| Compound | Space group | Case | Method | Result |
|---|---|---|---|---|
| MnIn₁₄GeTe₈Se₁₆ | Cm | - | r2SCAN+rVV10 | formation enthalpy -0.55 eV atom⁻¹ |
| Zr4Ta4N11 | P-1 | - | r2SCAN meta-GGA | magnetization M 0.00 μB/atom |
| intermetallic In₄PbBi₃ | I4/mcm | (310) face | r2SCAN+rVV10 | surface energy γ 0.50 J m-2 |
| CuHgSiPS₂ | C222₁ | - | HSE06 hybrid DFT | formation enthalpy -0.39 eV atom⁻¹ |
| hafnium molybdenum carbide (Hf₄MoC₅) | I4/m | - | r2SCAN meta-GGA | magnetization M 0.00 μB/atom |
| zinc tantalum sulfide (ZnTa₃S₆) | P6₃22 | (0001) face | r2SCAN meta-GGA | surface energy γ 0.49 J m-2 |
| BaCuO2 | P42/mmc | - | r2SCAN+U, quasi-harmonic to first order | orientation-averaged CLTE at 300 K calculated with r²SCAN+U 11.7 ppm/K; r2SCAN+U mean CLTE, 300 K to 1000 K 12.9 ppm/K; Grüneisen γ (r²SCAN+U, 300 K) 1.60; isochoric thermal pressure coefficient γ_V at 300 K from r2SCAN with a Hubbard U correction 3.81 MPa/K; axial thermal expansivity α_a at 300 K using r2SCAN with a Hubbard U correction 11.9 ppm/K; coefficient of linear thermal expansion in the b direction at 300 K calculated with r2SCAN+U 11.9 ppm/K |
| Sc₅Sb₄Te | Immm | - | r2SCAN+rVV10 | formation enthalpy -1.19 eV atom⁻¹ |
| Li2BaPt3 | P6/mmm | - | r2SCAN meta-GGA | shear modulus 42 GPa; E 109 GPa |
| Y2Pt | Pnma | - | r2SCAN meta-GGA | magnetization M 0.00 μB/atom |
| barium zinc antimonide (Ba₂ZnSb₂) | Ibam | - | HSE06 hybrid DFT | computed direct band gap 0.99 eV; computed E_g^SOC 0.57 eV |
| magnesium beryllium selenide (MgBeSe₂) | Pna2₁ | (120) face | r2SCAN+rVV10 | surface energy γ 0.58 J m-2 |